Crystal  Case  Theory  Remark  Net s spin on the atom (in its PAW sphere) [electrons]  Net p spin on the atom (in its PAW sphere) [electrons]
low-density amorphous InGaZnO4 (4.75 g/cm³)  O atom (neighbours Zn at 1.88 Å (which has 3 O), Zn at 1.95 Å (4 O), In at 2.10 Å (3 O); 4.09 Å from the defect) at an O vacancy holding one H (charge 0; as H on metal; the missing O was bonded to 2 In and 1 Zn; nearest metals In at 2.1 Å, Zn at 2.2 Å, In at 2.4 Å, Ga at 3.1 Å and Ga at 3.8 Å)  HSE06 on r2SCAN geometries  a learned potential made the glass; it may ionize in a larger cell; this form is never the stable one in HSE06  0.011  0.072